r2SCAN run on In2GaAl2Sb5 (R3m) finished: calculated energy band gap = 0.24 eV
LDA run on InNbS4 (P2/c) finished: formation energy from the elements = -0.75 eV per atom
PBEsol run on Ga3AlNAs3 (Amm2) finished: N(E) within ~0.2 eV of E_F = 0.131 states/eV per atom
PBEsol run on PdAg3N (Pm-3m) finished: N(E) within ~0.2 eV of E_F = 0.143 states/eV per atom, VRH shear modulus G = 45.41 GPa, Young's modulus (Voigt–Reuss–Hill average) = 122.7 GPa, single-crystal elastic constant C11 = 237.5 GPa, single-crystal elastic constant C12 = 87.28 GPa, single-crystal elastic constant C44 = 32.02 GPa
optB88-vdW run on Li2InGaSe4 (I-4), under 1.5 GPa pressure finished: cell volume per atom = 24.4 Å3/atom
MS0 run on Ag3Cu (P4/mmm) finished: formation energy from the elements = 0.06 eV per atom
HSE06+BSE run on LiO (P-6m2) finished: lowest direct exciton binding energy = 2.582 eV
r2SCAN run on CaBe5As4 (P-3m1) finished: formation energy from the elements = -0.37 eV per atom
HSE06 run on Ti2NbMoN2 (Imm2) finished: N(E) within ~0.2 eV of E_F = 0.419 states/eV per atom
r2SCAN run on WMoRu3Ag3 (Amm2) finished: calculated energy band gap = 0.00 eV
r2SCAN run on NaNbO2 (P6_3/mmc) finished: directionally averaged lattice thermal conductivity κ_L at 300 K = 29.23 W/m·K, 300 K lattice thermal conductivity (LTC) transverse to the c axis = 39.69 W/m·K, lattice contribution to the c-axis thermal conductivity at 300 K = 8.292 W/m·K, average lattice thermal conductivity of the isotopically pure crystal at 300 K = 29.24 W/m·K
PBEsol run on Pd4Al3 (Immm) finished: bulk modulus = 160 GPa
LDA run on half-Heusler LiZnAs (F-43m), at 4.5 GPa finished: calculated direct band gap = 1.081 eV [experiment: LiZnAs (F-43m) at ambient pressure: band gap = 1.5 eV (direct)]
r2SCAN run on Ta3Sn (Cmcm) (remark: without LO-TO splitting) finished: highest Γ-point phonon frequency = 210 cm⁻¹
r2SCAN run on BaCu2SiS4 (I-42m) finished: mass per unit volume = 4.203 g cm⁻³, avg. NN distance r_NN = 2.320 Å, lattice constant a = 6.300 Å, c = 8.376 Å, average Ba-site bond length (4 nearest neighbors) = 3.052 Å
r2SCAN run on BaLuTe2 (R-3m) finished: phonon-limited basal-plane resistivity at 300 K = 24.39 uOhm cm, phonon-limited resistivity along the c axis at 300 K = 29.95 uOhm cm, λ_e-ph = 0.287, electron mean free path λ (300 K) = 8.785 nm